formula & symmetry & functional & remark & formation energy [eV per atom] & measured \\
\hline
Sc3Hf3MnTeSe & P-6 & r2SCAN+rVV10 & doubtful & -0.68 & - \\
CdK2S4Sn & I-4, tetragonal & PET-OMAD-S (machine-learned potential) & - & -0.86 & - \\
CrTi2Zn & P4/mmm, tetragonal & PET-OMat-S (machine-learned potential) & - & -0.13 & - \\
AlCo6Mg3Si2 & Immm, orthorhombic & r2SCAN+rVV10 & - & -0.19 & - \\
Ru4PdSi5 & P4/mmm & mBEEF & doubtful: it includes the strain energy of another functional's geometry & -0.59 & - \\
Co12IrNb8Ru3 & R-3m, rhombohedral & r²SCAN & - & -0.05 & - \\
TaTiW2 & F-43m, cubic & N12 & doubtful: it includes the strain energy of another functional's geometry & -0.03 & - \\
Hf2MoZn2 & Cmmm, orthorhombic & r²SCAN & - & -0.13 & - \\
RbH2SeI & Pmma & rev-vdW-DF2 & - & -0.67 & - \\
GaMg & Cmcm, orthorhombic & optB86b-vdW & doubtful: it includes the strain energy of another functional's geometry & -0.17 & GaMg (I41/a): formation enthalpy = -21.07 kJ/mol (derived from measured fusion and liquid mixing enthalpies, fusion and mixing calorimetry) \\
MoPt2Se5Te & Cm, monoclinic & DFT-LDA & doubtful: it includes the strain energy of another functional's geometry & -0.29 & - \\
GaLa2Rh & P21/m, monoclinic & SG4 & doubtful: it includes the strain energy of another functional's geometry & -0.61 & - \\
Mo3Nb2 & P4/mmm, tetragonal & GGA-PBEsol & - & -0.11 & - \\
Te3Ti2 & C2/m, monoclinic & HSE & doubtful: it includes the strain energy of another functional's geometry & -0.80 & - \\
Hg2S4Si & I-42m, tetragonal & GGA-PBEsol & - & -0.40 & - \\
LuPo & Fm-3m, cubic & HSE & doubtful: it includes the strain energy of another functional's geometry & -0.86 & - \\
B4C4La & P-6m2, hexagonal & HSE & - & -0.12 & - \\
Pb4S2Se3Sn2Te & Amm2, orthorhombic & GGA-PBEsol & - & -0.43 & - \\
As6BaSr8 & R-3, rhombohedral & GGA-PBEsol & - & -1.10 & - \\
AgBr5ClKRe & P1, triclinic & HSE & - & -0.87 & - \\
CHf2N2Nb & I4mm, tetragonal & r2SCAN+D3(BJ)-ATM+SOC & doubtful: it includes the strain energy of another functional's geometry & -1.47 & - \\
Al3Nb2Ru & P63/mmc, hexagonal & HSE & doubtful: it includes the strain energy of another functional's geometry & -0.57 & - \\
LiNaSSe3V2 & C2/m, monoclinic & r²SCAN & - & -1.09 & - \\
Li3Ce2C4O12F & P63/mmc & HSE & doubtful: it includes the strain energy of another functional's geometry & -2.33 & - \\